| Formula | Space group | Theory | Remark | Energy of mixing ΔE_mix (reference states: Mg₃ZnS₄ and Cd₃ZnS₄, both in space group P-43m) [meV per atom] |
|---|---|---|---|---|
| ordered Mg₀.₂₅Cd₀.₅Zn₀.₂₅S | P-42m | hybrid DFT (HSE06) | doubtful: it includes the strain energy of another functional's geometry | 0.483 |